First-principles data

TiTaWAl, (110) film, about 12 Å thick, with Ga for the outermost Al; DFT-r2SCAN; E$_{vac}$ − E$_{F}$ 4.85 eV